Computed values

Task: estimate the r²SCAN result for a film, in (11-20) orientation, of Y2ScAlO6 (about 8 Å thick, with Se for the outermost O).
Answer: ionisation energy 7.06 eV

Task: estimate the PBE result for a neutral Ge vacancy in β-Ge3N4 in P63/m (28-atom cell, Ge-rich) (remark: doubtful: it includes the strain energy of another functional's geometry).
Answer: formation enthalpy 8.64 eV

Q: What does MACE-MPA-0 (machine-learned potential) give for the Ce_Al defect in GaAlO3 in R32 (1 in 8)?
A: The substitutional energy is 1.04 eV.

Task: estimate the HSE06 result for a nanosheet of Bi4Sb2Te9.
Answer: ionisation energy 5.41 eV

Q: What does PBE give for the Bi_Si defect in YCo4Si in P-6m2 (16.7% Bi)?
A: The density of states within about 0.4 eV of the Fermi energy is 1.188 states/eV per atom, the spin polarization around the Fermi energy is -53.72 %, the total spin moment ms of the cell is 22.98 μB and the largest local magnetic moment (spin contribution) is 1.454 μB.

Q: What does PBE give for TaSiC2 in P3m1?
A: The heat of formation is 0.07 eV atom⁻¹.

Task: estimate the PBE result for a film, in (001) orientation, of In (about 14 Å thick).
Answer: a-axis length 3.450 Å, average nearest-neighbor distance ⟨dNN⟩ 3.341 Å and thickness excluding van der Waals radii 11.62 Å

Q: What does PBE give for Nb3C2I in P-3m1?
A: The density of states within about 0.4 eV of the Fermi energy is 0.477 states/eV per atom.

Q: What does PBEsol give for the Vac_Nb⁰ defect in BaSrNb2O6 in Fm-3m (30-atom cell, from the pure elements)?
A: The formation enthalpy is 3.36 eV.

Q: What does rev-vdW-DF2 give for a neutral Bi-on-Pd antisite in Bi2Pd in I4/mmm (under -1.2% of biaxial strain in the (001) plane, 27-atom cell)?
A: The density of states within about 0.4 eV of the Fermi energy is 0.467 states/eV per atom.

Q: What does r2SCAN+D3(BJ)-ATM give for Pt4SiGe in Cmmm?
A: The mean atomic volume is 15.9 Å³/atom.

Q: What does PBEsol give for a Na3As-type Li3P(10-10) slab (3.6 Å film)?
A: The electron affinity is 2.20 eV.